Calculated properties

The nitrogen–nitrogen complex (N$_{\mathrm{Se}}$–N$_{\mathrm{Se}}$) in 2H-tungsten(IV) selenide (2H polytype, at the measured lattice, charge 0, atom: Se with 3 W at 2.54 to 2.58 Å and 2 N at 3.21 to 3.22 Å, 3.2 Å from the defect) was studied in PBEsol ΔSCF on r2SCAN geometries (remark: such values missed their lab check, which had only other elements), where its E$_{B}$(Se 3d) − E$_{B}$(Se 3d, perfect crystal) equals -0.23 eV.

A Se atom (bonded to 3 W at 2.50 to 2.55 Å; 3.1 Å from the defect's centre; 1.7 Å into the monolayer WSe2 from the interface) at a Se vacancy (charge -1; spin moment 1 μB; 1.6 Å into the monolayer WSe2 from the interface) in a stack of amorphous HfO2 on monolayer WSe2 was studied in PBEsol ΔSCF on HSE06+D3(BJ) geometries (remark: atoms' shifts narrowly missed their lab check; one small model of the interface; the mean of any spin-split line), where its Se 3d binding energy shift with respect to the same atom without the defect equals -0.31 eV.